DFT results

SnFe₄Ti₂Si (P4/mmm) by r2SCAN meta-GGA -> cell volume per atom 12 Å³/atom
InSc₁₅Fe₇SrS₃₂ (R3m), element: Sr by r2SCAN, harmonic -> ω_max(Γ) (r2SCAN, no LO-TO splitting) 382 1/cm, phonon cutoff frequency from r2SCAN 404 1/cm
Hf₃YN₅ (Cmcm) by HSE06 hybrid DFT -> E_f -1.8 eV/atom
InMg₄SbTe₄ (Imm2) by a search for surface states (r2SCAN) (remark: may differ on a face or cut of like energy) -> computed Eg(surface, semilocal) 1.92 eV
chalcopyrite cadmium silicon phosphide by HSE06 hybrid DFT -> net magnetic moment μ 0.0 μ_B/atom
Ti18Al5Sn7N9 (Amm2) by r2SCAN meta-GGA -> net magnetic moment μ 0.0 μ_B/atom
TcWTa₁₄Ba₈O₄₈ (P312) by HSE06 hybrid DFT -> computed VBM–CBM gap 3.3 eV
TlFe(BO3)(NO3) (R3) by r2SCAN+U+rVV10 -> largest site-resolved magnetic moment 3.86 μB, saturation magnetization 0.00 T, lowest energy among non-FM spin configurations, referenced to FM -12 meV per magnetic atom
GaAlC₂H₆Te₂ (P2) by r2SCAN meta-GGA -> cell volume per atom 17 Å³/atom
stannite CdCu₂GeTe₄ by HSE06+D3 -> net magnetic moment μ 0.0 μ_B/atom
HfZr2Au2N2 (R-3m) by r2SCAN meta-GGA -> net magnetic moment μ 0.0 μ_B/atom
SrLu2Hf4S12 (C2/m) by r2SCAN+rVV10 -> net magnetic moment μ 0.0 μ_B/atom
Bi₈Ag₇CsF₃₂ (P4/mmm) by r2SCAN0 -> computed VBM–CBM gap 4.9 eV
Ni₂Sr₂GeP (P2₁), (101)-oriented surface, ISPIN = 1 by r2SCAN meta-GGA -> work function 2.3 eV
Nb₃BiNa₉K₃O₁₆ (R3m), (123̄2)-oriented surface by r2SCAN meta-GGA (remark: may be polar) -> E_surf 0.6 J/m²
gallium trichloride (P2₁/c) by HSE06 hybrid DFT -> computed VBM–CBM gap 5.4 eV